Calculations on CuAl₂ (copper dialuminide) in I4/mcm, #140 (C16 phase, pure shear stress on the (011) plane in the [111̄] direction) with RPBE yield a shear force per unit deformed area at 1.4% shear strain of 0.58 GPa, a shear force per unit deformed area at 3.5% shear strain of 1.39 GPa, a shear force per unit deformed area at 7% shear strain of 2.26 GPa, a shear force per unit deformed area at 10.5% shear strain of 3.42 GPa, a shear force per unit deformed area at 14% shear strain of 5.21 GPa and a shear force per unit deformed area at 17.5% shear strain of 6.34 GPa.

Calculations on Cl bound to the Al vacancy in AlTi₂C in P6₃/mmc, #194 (6 Ti and 6 Al around the chlorine atom) with r2SCAN (remark: rough, from a coarse k-mesh) yield a relaxation volume ΔV_rel of -0.1 Å3.

With r2SCAN, we obtain for a single Cl-for-O substitution in amorphous-phase In₂O₃ (on a fourfold-coordinated O site with In neighbors at 2.12, 2.15, 2.17 and 2.47 Å in the defect-free host) (remark: a learned potential made the glass; not checked against measurements; one site in one model) a Fermi level, counted upwards from the conduction band minimum, at which the ion takes two electrons and parts into a neutral O vacancy and a distant ion (charge +1) of 0.59 eV.

Calculations on a single magnesium atom on the (100) face of gold with RPBE (remark: the same calculation in r2SCAN+rVV10 missed its lab check on metal adatoms) yield an Ead, free-atom reference (negative for exothermic adsorption) of -2.034 eV.

Calculations on the Mn_Ga–Mg_Ga complex in wurtzite gallium nitride (charge 0, spin 3/2, about Cs symmetry, nucleus: Mg with 4 N at 2.02 to 2.12 Å, part of the defect, 3.18 Å from the atom with the most spin) with r2SCAN on HSE06 geometries (remark: the isotropic part lacks core polarization) yield an A_iso(²⁵Mg) of -0.74 MHz and an anisotropic ²⁵Mg hyperfine coupling constant b (A∥ = a + 2b) of -0.14 MHz.

Calculations on the Hg_Si defect in 4H-silicon carbide (4H polytype, charge 0, spin 1, on the hexagonal site of Si, about Cs symmetry, nucleus: Si with 4 C at 1.84 to 1.88 Å, 1.84 Å from the atom with the most spin) with HSE06 (remark: the isotropic part lacks core polarization) yield a smallest-magnitude principal value of the ²⁹Si hyperfine tensor of 11.3 MHz, a middle principal silicon-29 HFC value by magnitude of 11.5 MHz and a ²⁹Si principal hyperfine coupling constant of largest magnitude of 11.9 MHz.

Calculations on an O atom (bonded to 3 Ga; 3.04 Å from the defect) at an O vacancy holding one H (charge -1; as H on metal; the missing O was bonded to 1 In and 2 Ga; nearest metals Ga at 1.7 Å, Ga at 1.9 Å, In at 2.2 Å, In at 3.2 Å and Ga at 3.5 Å) in a-InGaO (In:Ga = 1:2) with HSE06 on r2SCAN geometries (remark: such values missed their lab check; a learned potential made the glass; the structure isn't a minimum in HSE06; metals trap two of the electrons, and in HSE06 such forms are almost never as stable as charge +1) yield a ¹⁷O NMR quadrupolar coupling parameter C_Q of 6.58 MHz.

With LAK on r2SCAN geometries, we obtain for β-Ga₂O₃ (space group C2/m) doped with 3.2×10²¹ cm⁻³ As (8.33% substitution on the Ga sublattice) (charge-neutral periodic doping, site bonded to 6 oxygen atoms, cell fixed to the undoped r2SCAN lattice, dopant site symmetry m, no spin-orbit interaction) (remark: not checked against measurements; one dopant per cell can't show mixed charge states) a number of free carriers per dopant atom in the host bands of 0.00.

With r2SCAN, we obtain for near-interface Al_Zr in an a-ZrO₂/a-Al₂O₃ stack (a-ZrO₂ side, 1.3 Å from interface 1, site with 7 O nearest neighbors) (remark: one site in one model; involves a charge at which the stack's own anions bond to each other; not converged with the cell's size; the same calculation in HSE06 missed its lab check) a defect effective U parameter centered on charge state +1 of 1.18 eV and a defect effective U parameter centered on charge state 0 of -1.14 eV.

With RPBE, we obtain for B diffusion along the Σ5 (210)[001] symmetric tilt grain boundary in bcc Mo (remark: the same calculation in r2SCAN missed its lab check; may depend on the cell's width) a solute segregation energy from the preferred site in bulk molybdenum (negative for binding) of -3.00 eV.

With ωB97M-V//ωB97X-D3(BJ), we obtain for the reactant complex of the gas-phase ligand exchange ScCp2Cl + Al(CH3)3 → Sc(CH3)CpCl + Al(CH3)2Cp (S = 0) (remark: not checked against measurements) a ΔH(298 K) relative to separated reactants of -112.9 kJ/mol.

Calculations on an O vacancy with added S near the interface of amorphous La2O3 on amorphous SiO2 (1.8 Å into the amorphous La2O3 from interface 1) with HSE06 (remark: one site in one model; the passivant doesn't stay bonded at the defect; its depth differs with its charge) yield a total spin magnetic moment (q = +6) of 0.00 μ_B, a nearest-neighbour distance of the S atom (S–O), q = +6 of 1.501 Å and a Q(S) from IAO analysis, charge state +6 of 1.72 e.

Calculations on the formation of NiH(SiCl₃)Cl₂ from NiCl₂ and SiHCl₃ by gas-phase oxidative addition with ωB97M-V//ωB97X-D3(BJ) yield a κ_Eck (highest-energy TS, triplet channel, 100 °C) of 1, a κ_Eck (highest-energy TS, triplet channel, 200 °C) of 1, a κ_Eck (highest-energy TS, triplet channel, 300 °C) of 1 and a κ_Eck (highest-energy TS, triplet channel, 400 °C) of 1.

With r2SCAN, we obtain for interstitial C at the Al-terminated θ-CuAl₂(001)/Ta-terminated WC-type TaN(0001) coincidence interface (solute coverage 1 atom per 1.08 nm², 3:15 coincidence cell, 15° rotation, TaN strained 0.1% and -3.7%) (remark: not checked against measurements; an idealized interface, with no sites tried inside the TaN; the fracture surfaces are metastable; may depend strongly on the coverage; the host has moments that may be an artifact; the conductor would break within itself first) an interstitial-solute segregation energy to the TaN fracture surface from bulk CuAl₂ (negative for favorable segregation) of -1.39 eV.

Calculations on gaseous Co(PMe3) (name: (trimethylphosphine)cobalt) with ωB97M-V//ωB97X-D3(BJ) (remark: not checked against measurements; a ground state's spin is unsure; spin-contaminated) yield an EA_ad (anion is a loosely bound fragment complex) of 0.24 eV.

Calculations on the Nb_Zr defect in monoclinic zirconium dioxide (charge -1, spin 1, about C1 symmetry, nucleus: Nb with 7 O at 2.11 to 2.28 Å, part of the defect and with the most spin) with PBEsol on HSE06 geometries (remark: not checked against measurements; the sign means little, as η is near 1) yield a ⁹³Nb quadrupolar coupling constant (CQ) of 38.7 MHz.